When orthorhombic TaVMo14 (Cmmm, No. 65) is calculated with r2SCAN meta-GGA, the width of the hyperbolic region is 0.00 eV and the ⟨ε2^inter⟩ (800–2500 nm) is 28.
We ran r2SCAN meta-GGA on tetragonal Ba2Ag3Au4In (P-4m2, No. 115) and found that its width of the hyperbolic region is 0.00 eV and its ⟨ε2^inter⟩ (800–2500 nm) is 30.
When tetragonal Y2Pt4SnGe3 (P-4m2, No. 115) is calculated with r2SCAN meta-GGA, the width of the hyperbolic region is 0.00 eV and the ⟨ε2^inter⟩ (800–2500 nm) is 21.
We ran r2SCAN meta-GGA on orthorhombic VCoAl (Cmcm, No. 63) and found that its width of the hyperbolic region is 0.00 eV and its ⟨ε2^inter⟩ (800–2500 nm) is 42.
When LaZn7 (Immm) is calculated with r2SCAN meta-GGA, the width of the hyperbolic region is 0.00 eV and the ⟨ε2^inter⟩ (800–2500 nm) is 45.
We ran r2SCAN meta-GGA on RhPtZnGa (Pmmm) and found that its width of the hyperbolic region is 0.00 eV and its ⟨ε2^inter⟩ (800–2500 nm) is 34.
We ran r2SCAN meta-GGA on LaPd5Al2 (Immm) and found that its width of the hyperbolic region is 0.00 eV and its ⟨ε2^inter⟩ (800–2500 nm) is 32.
When monoclinic HfNb (P2_1/m, No. 11) is calculated with r2SCAN meta-GGA, the width of the hyperbolic region is 0.00 eV and the ⟨ε2^inter⟩ (800–2500 nm) is 57.
We ran r2SCAN meta-GGA on tetragonal La2Ni4Ga3Ge (P-4m2, No. 115) and found that its width of the hyperbolic region is 0.00 eV and its ⟨ε2^inter⟩ (800–2500 nm) is 42.
We ran r2SCAN meta-GGA on tetragonal CaNiPtSi2 (I-4m2, No. 119) and found that its width of the hyperbolic region is 0.00 eV and its ⟨ε2^inter⟩ (800–2500 nm) is 35.
We ran r2SCAN meta-GGA on orthorhombic Ba8RhPdPt2 (Cmmm, No. 65) and found that its width of the hyperbolic region is 0.00 eV and its ⟨ε2^inter⟩ (800–2500 nm) is 20.
When YRh2Zn4 (P42/mnm) is calculated with r2SCAN meta-GGA, the width of the hyperbolic region is 0.00 eV and the ⟨ε2^inter⟩ (800–2500 nm) is 38.